A native tantalum interstitial (Taᵢ) in Dion–Jacobson layered perovskite Ba₂CsO₁₀Ta₃ (growth conditions most conducive to defect formation) was studied in r2SCAN with HSE06 band edges (remark: further charges may be stable), where its energy of formation for net charge +5 with the electron chemical potential at the VBM equals -15.00 eV and its energy of formation for net charge +4 with the electron chemical potential at the VBM equals -12.05 eV.
P on Zn's site in Sr2ZnP2 [Ibam] (in the growth that favours it most) was studied in r2SCAN+rVV10 with HSE06 band edges (remark: further charges may be stable), where its ΔH_f (E_F = E_VBM + E_g/2) equals 1.96 eV.
Within HSE06 hybrid DFT, the BiCuO₈W₂ (101) surface [#2] (O-terminated, with O and O beneath, from the bulk band edges) is found to have an EA of 3.9 eV.
Within r2SCAN meta-GGA, Al at infinite dilution in Ir₃Se₈ [#148] (remark: it replaces Ir) is found to have an enthalpy of solution at saturation of 0.58 eV and a solute relaxation volume of 4.2 Å³ per solute atom.
Within r2SCAN meta-GGA, the PRuS (001) surface [#14] (P-terminated, with S beneath, from the bulk band edges) is found to have an EA of 4.9 eV.
Within r2SCAN+rVV10, Cd3SnCl8 [R-3m] is found to have a shortest Cd–Cl bond length of 2.64 Å and a shortest Sn–Cl bond length of 2.82 Å.
Within r2SCAN+U, the zinc manganite (101) surface [#141] (terminated by half a plane of Mn, with Zn beneath) is found to have a surface energy per unit area of 1.4 J/m^2.
Within r2SCAN+rVV10, the HgMg₃Se₄ (010) surface [#31] (MgHgSe₂-terminated, with Mg₂Se₂ beneath, from the bulk band edges) is found to have a valence band maximum below the vacuum level of 6.5 eV.
Within r2SCAN with HSE06 band edges, a vacant oxygen site (Va_O) in double perovskite InO₆Sr₂Ta (crystallographic site 4e, x/a = 0.33, y/b = 0.23, z/c = 0.04) (remark: further charges may be stable) is found to have a ZPL for capture of a valence-band hole (initial charge state +1) of 3.15 eV, a relaxation energy E_rel (hole capture, initial charge +1) of 1.13 eV, an average phonon energy ⟨ħω⟩ for hole trapping at a defect of charge +1 of 50 meV, a lower bound on the Huang–Rhys factor S for hole capture in charge state +1 of 22.4, a classical barrier ΔE_b for non-radiative hole capture in the +1 charge state of 0.90 eV and an emission maximum assuming radiative hole capture by a center of charge +1 of 2.02 eV.
Within r2SCAN+U+rVV10, the CoPO₃F·3H₂O (111̄) surface [#2] (terminated by 2 O, with 2 H beneath) is found to have a surface energy per unit area of 0.5 J/m^2.
RuTa₂ [#139] was studied in r2SCAN meta-GGA, where its DOS at E_F with SOC equals 0.71 per eV per atom and its atomization energy per atom with SOC equals 7.39 eV/atom.
A native oxygen interstitial (Oᵢ) in Aurivillius-phase Bi₂O₉W₂ [#60] (growth conditions most conducive to defect formation) was studied in r2SCAN with HSE06 band edges (remark: further charges may be stable), where its energy of formation for net charge +3 with the electron chemical potential at the VBM equals 0.86 eV, its energy of formation for net charge +2 with the electron chemical potential at the VBM equals 0.85 eV, its energy of formation for net charge +1 with the electron chemical potential at the VBM equals 1.59 eV, its energy of formation for net charge 0 with the electron chemical potential at the VBM equals 2.75 eV, its energy of formation for net charge -1 with the electron chemical potential at the VBM equals 4.89 eV and its energy of formation for net charge -2 with the electron chemical potential at the VBM equals 6.91 eV.
Na on Al's site in wurtzite AlN [P63mc] was studied in r2SCAN with HSE06 band edges (remark: further charges may be stable), where its (1-/2-) level relative to the valence band maximum equals 2.27 eV and its (1-/2-) level's depth below the conduction band minimum equals 3.33 eV.
Within r2SCAN meta-GGA, interstitial germanium (Geᵢ) diffusion in wurtzite zinc oxide [#186] (charge state +2) (remark: In r2SCAN a form with the displaced host atom further from the guest, or the host further rearranged, lies up to 0.3 eV below the lowest compact form) is found to have a migration barrier in the (0 0 1) plane of 0.62 eV and an upper limit of the migration energy for three-dimensional diffusion of 1.03 eV.
Within r2SCAN with HSE06 band edges, a substitutional fluorine impurity at the sulfur site (F_S) in Bi₂CuKS₄ [#36] (Wyckoff site 4a, x = 0, y = 0.43, z = 0.01) is found to have a (1+/3-) level relative to the valence band maximum of 1.31 eV and a (1+/3-) level's depth below the conduction band minimum of 0.19 eV.
Al on Zn's site in kesterite Ag2ZnGeS4 [I-4] (in the growth that favours it most) was studied in r2SCAN with HSE06 band edges (remark: further charges may be stable), where its ΔH_f (E_F = E_VBM + E_g/2) equals 0.19 eV.